{"compound": "Ga5AlSb6", "space_group": "Pm", "system": "neutral Ga-on-Sb antisite (site 3 of 6), 24-atom cell, from the pure elements", "method": "r2SCAN meta-GGA", "defect formation energy [eV]": 1.55}
{"compound": "tetragonal Sc2HfIr9", "space_group": "P4/mmm, #123", "system": "neutral B_{i}, 24-atom simulation cell, with respect to the elemental phases", "method": "AM05", "remark": "doubtful: it includes the strain energy of another functional's geometry", "defect formation energy [eV]": -1.83}
{"compound": "Au8ZnAl2", "space_group": "P-1", "method": "HSE06 hybrid DFT", "density of states within about 0.4 eV of the Fermi energy [states/eV per atom]": 0.208}
{"compound": "BaMnCoP2", "space_group": "I-4m2", "system": "(100) surface, 3.8 Å film", "method": "PET-OMat-S (machine-learned potential)", "surface formation energy [J m-2]": 1.08}
{"compound": "trigonal Rh2Ni", "space_group": "P-3m1, #164", "system": "(10-10) facet, 9.1 Å slab", "method": "HSE06 hybrid DFT", "theoretical VBM–CBM gap [eV]": 0.00}
{"compound": "LiMgFeO3", "space_group": "C2", "system": "neutral Fe vacancy, 36-atom cell, from the pure elements", "method": "DFT (PBEsol)", "remark": "doubtful", "defect formation energy [eV]": 1.65}
{"compound": "YScAs", "space_group": "P4/nmm", "system": "(101) surface, 14.4 Å film", "method": "HSE06 hybrid DFT", "density of states within about 0.2 eV of the Fermi energy [states/eV per atom]": 0.694}
{"compound": "tetragonal Fe2NiGa", "space_group": "I4/mmm, #139", "system": "(1 0 0) facet, 3.5 Å slab", "method": "BEEF-vdW", "density of states within about 0.2 eV of the Fermi energy [states/eV per atom]": 0.985, "DOS spin polarization near EF [%]": -58.10, "largest on-site spin moment [Bohr magnetons]": 2.555}
{"compound": "trigonal Hf6PdAs2", "space_group": "P31m, #157", "system": "Ta_{Hf} (4-fold site), 1 of 18 replaced", "method": "r2SCAN+SOC", "remark": "doubtful: it includes the strain energy of another functional's geometry", "substitution energy E_sub [eV]": 0.53}
{"compound": "orthorhombic Rh5Sn", "space_group": "Cmmm, #65", "system": "(0 1 0) facet, 5.8 Å slab", "method": "DFT-LDA", "remark": "doubtful: it includes the strain energy of another functional's geometry", "surface formation energy [J m-2]": 3.18}
{"compound": "cubic VCo2Ga", "space_group": "Fm-3m, #225", "system": "(1 1 0) facet, 4.0 Å slab", "method": "DFT (PBEsol)", "electron work function [eV]": 4.73}
{"compound": "monoclinic Sc3Pd2Zn7", "space_group": "C2/m, #12", "method": "HSE06 hybrid DFT", "density of states within about 0.4 eV of the Fermi energy [states/eV per atom]": 0.528}
{"compound": "WMoS4", "system": "vanadium dopant on a molybdenum site in a sheet, 1 of 6 replaced", "method": "DFT (PBEsol)", "theoretical max. energy gap near EF [eV]": 1.712, "theoretical ε(lowest unoccupied) − ε(highest occupied) [eV]": 0.000}
{"compound": "tetragonal Ba5Sr4Mg", "space_group": "P4/mmm, #123", "system": "(1 1 0) facet, 9.2 Å slab", "method": "HSE06 hybrid DFT", "electron work function [eV]": 2.46}
{"compound": "tetragonal Ru4Pt3", "space_group": "I4/mmm, #139", "method": "DFT (PBEsol)", "remark": "without LO-TO splitting", "ω_max(Γ) [cm⁻¹]": 258}
{"compound": "tetragonal Ni7Al", "space_group": "I4/mmm, #139", "system": "(1 0 0) facet, 5.2 Å slab", "method": "r2SCAN meta-GGA", "theoretical VBM–CBM gap [eV]": 0.00}
{"compound": "Ca2Au2Al", "system": "(100)-oriented film, ~15 Å thick, indexed on the ordered crystal's axes", "method": "HSE06 hybrid DFT", "theoretical VBM–CBM gap [eV]": 0.00}
{"compound": "orthorhombic GaAl3N2Sb2", "space_group": "Cmm2, #35", "method": "DFT (PBEsol)", "density of states within about 0.4 eV of the Fermi energy [states/eV per atom]": 0.236}
{"compound": "VSn4Se10", "space_group": "C2/m", "system": "sheet, 2 layers", "method": "rVV10", "remark": "doubtful: the cells may differ in a second way, such as a distortion that only some of them made, so their differences needn't come from the stated change", "electron work function [eV]": 5.63}
{"compound": "Pt2NiSi4", "space_group": "R-3m", "system": "neutral Si vacancy (9-fold site), 28-atom cell, from the pure elements", "method": "r2SCAN+SOC", "defect formation energy [eV]": 1.71}
{"compound": "Sc3Cu4Si2", "space_group": "P-62m", "system": "neutral Si vacancy, 27-atom cell", "method": "BEEF-vdW", "density of states within about 0.4 eV of the Fermi energy [states/eV per atom]": 0.572}
{"compound": "monoclinic TaNi2S3", "space_group": "P21/m, #11", "method": "HSE06+D3(BJ)", "remark": "doubtful: it includes the strain energy of another functional's geometry", "formation energy from the elements [eV/atom]": -0.78}
{"compound": "Y3ScC2Se2", "space_group": "P3m1", "method": "PET-MAD-S 1.6 (machine-learned potential)", "formation energy from the elements [eV/atom]": -1.40}
{"compound": "η-Ti4Cu2O", "system": "Fe_{Ti} (6-fold site), 1 of 16 replaced", "method": "DFT (PBEsol)", "density of states within about 0.4 eV of the Fermi energy [states/eV per atom]": 0.928, "DOS spin polarization near EF [%]": -4.79, "total spin moment per cell [Bohr magnetons]": 0.101, "largest on-site spin moment [Bohr magnetons]": 2.148}
{"compound": "Y3AgZn2", "space_group": "P4/mmm", "system": "(110) surface, 10.0 Å film", "method": "r2SCAN+SOC", "theoretical VBM–CBM gap [eV]": 0.00}
{"compound": "β-Ti3Au", "space_group": "Pm-3n", "system": "Mn substituting for Ti, 1 in 24", "method": "r2SCAN meta-GGA", "DOS spin polarization near EF [%]": -0.85, "total spin moment per cell [Bohr magnetons]": 1.001, "largest on-site spin moment [Bohr magnetons]": 3.400}
{"compound": "orthorhombic Al6PAs5", "space_group": "C222, #21", "system": "neutral Vac_{Al} (next to 4 As), supercell of 48 atoms", "method": "HSE06 hybrid DFT", "mean outward relaxation of the nearest neighbours around the defect [angstrom]": -0.056, "maximum atomic displacement in the host lattice [angstrom]": 0.104}
{"compound": "orthorhombic Ca3Pd2Au", "space_group": "Cmmm, #65", "system": "neutral C_{i}, supercell of 24 atoms", "method": "DFT (PBEsol)", "density of states within about 0.4 eV of the Fermi energy [states/eV per atom]": 0.427}
{"compound": "fct FePt", "method": "PBEsol+DMFT", "largest persistent d-electron local moment in the paramagnet [Bohr magnetons]": 2.661, "maximum instantaneous local moment of a d shell [Bohr magnetons]": 2.867}
{"compound": "HfSn2S3Se3", "space_group": "R3", "method": "rVV10", "electron effective mass [mₑ]": 0.50}
{"compound": "hexagonal Mg3Y3Rh2Zn", "space_group": "P-62m, #189", "system": "(10-10) facet, 12.8 Å slab", "method": "r2SCAN meta-GGA", "remark": "doubtful", "density of states within about 0.2 eV of the Fermi energy [states/eV per atom]": 0.747}
{"compound": "rhombohedral HfZn3Ga3", "space_group": "R-3m, #166", "system": "Sn_{Ga}, 1 of 12 replaced", "method": "r2SCAN meta-GGA", "substitution energy E_sub [eV]": 0.41}